Simulation summary

With r2SCAN+rVV10 on r2SCAN geometries, we obtain for an extra cobalt atom in phosphosilicate glass with a 1:8 P-to-Si ratio (q = -1, midgap Fermi level, mean over the most stable site in each supercell) (remark: not checked against measurements; the glass is a bond-switching model) a solution energy (against bulk Co) of 3.71 eV and a solution energy (against a free Co atom) of -1.18 eV.
Calculations on Ca_{In} in c-indium oxide (In site with C2 symmetry, charge state +1, free-carrier scattering neglected, defect concentration 1 × 10²⁰ cm⁻³) with r2SCAN + T-matrix and Boltzmann transport (remark: this method missed its lab check on dopants that give free carriers; the defect's scattering is probably a little low) yield a lattice thermal conductivity at 300 K (free paths limited by boundaries to 20 nm) of 3.34 W/(m K), a lattice thermal conductivity at 300 K (free paths limited by boundaries to 100 nm) of 5.29 W/(m K) and a lattice thermal conductivity at 300 K (free paths limited by boundaries to 1000 nm) of 8.68 W/(m K).
With LAK on r2SCAN geometries, we obtain for an O atom (bonded to 1 In and 2 Ga; 3.35 Å from the defect) at an O vacancy with one H 2.7 Å away (charge -1; as H on metal; the missing O was bonded to 2 In and 1 Zn; the metals nearest to the vacant site are Zn at 1.7 Å, In at 1.7 Å, In at 2.3 Å, Zn at 3.2 Å and In at 3.3 Å) in low-density a-InGaZnO4 model with ρ = 5.53 g·cm⁻³ (remark: such values missed their lab check; a learned potential made the glass; metals trap two of the electrons, and in HSE06 such forms are almost never as stable as charge +1) a quadrupole coupling C_Q of ¹⁷O of 3.45 MHz.
Calculations on an O atom (bonded to 2 Ga and 2 Zn; 3.79 Å from the defect) at an O vacancy with one H 3.8 Å away (charge -1; as H on metal; the missing O was bonded to 3 Ga; the metals nearest to the vacant site are Ga at 1.4 Å, In at 2.1 Å, Zn at 2.4 Å, Ga at 3.3 Å and Ga at 3.4 Å) in a-In–Ga–Zn–O with cation ratio In:Ga:Zn = 1:3:2 with r²SCAN (remark: not checked against measurements; a learned potential made the glass; metals trap two of the electrons, and in HSE06 such forms are almost never as stable as charge +1; without the cell's charged background, about 0.2 eV higher per unit of positive charge; with the core hole its sign may differ) yield an initial-state O 1s binding-energy shift (relative to its element's mean in the defect-free film) of 0.49 eV and an initial-state O 1s binding-energy shift (relative to the same atom without the defect) of -0.26 eV.
Calculations on Br on Te's site in BiSbTe3 (P2/m) (an ordered alloy, on the 1e site with 2 Sb + 4 Bi neighbours at a mean 3.23 Å) with HSE06 + a hydrogenic model with r2SCAN's band mass (remark: an unsure finite-size correction; spin-orbit coupling matters here, and is left out; this method missed its lab check) yield a transition level above valence band (+1/0) of 0.63 eV and a transition level below conduction band (+1/0) of 0.00 eV.
Calculations on S substituting for Cu at the Σ5 (210)[001] symmetric tilt grain boundary in fcc Cu (one S atom per 0.14 nm² of boundary, pulled along its normal at 0 K with the lateral lattice held, 30-site bicrystal 3.6 Å across at its narrowest with boundaries 12 Å apart, strain counted from the clean bicrystal's length, tension positive) with RPBE (remark: not fully relaxed) yield a normal stress (at 12% strain) of 3.4 GPa, a normal stress (at 22.5% strain) of 6.4 GPa and a normal stress (at 24% strain) of 5.3 GPa.
Calculations on the (v_{N}–Mg_{B}) defect complex in c-boron nitride (charge +1, spin 1/2, about C3v symmetry, nucleus: B with 4 N at 1.54 to 1.61 Å, 2.36 Å from the atom with the most spin, mean of 3 alike) with PBEsol on HSE06 geometries yield an isotropic ¹¹B hyperfine coupling a of 3.22 MHz, an axial ¹¹B hyperfine coupling b (A∥ = a + 2b) of 0.85 MHz, a quadrupole coupling eQVzz/h of ¹¹B of 0.77 MHz and a net spin on the atom (in its Voronoi cell) of 0.006 electrons.
With r²SCAN, we obtain for an O atom (bonded to 3 In and 1 Ga; 3.23 Å from the defect) at an O vacancy (charge 0; the missing O was bonded to 1 In and 2 Zn; nearest metals Zn at 1.7 Å, Zn at 1.8 Å, In at 1.8 Å, In at 3.2 Å and Ga at 3.5 Å) in a-In–Ga–Zn–O with cation ratio In:Ga:Zn = 3:1:2 (remark: not checked against measurements; a learned potential made the glass; with the core hole its sign may differ) an initial-state O 1s binding-energy shift (relative to its element's mean in the defect-free film) of 0.80 eV and an initial-state O 1s binding-energy shift (relative to the same atom without the defect) of -0.01 eV.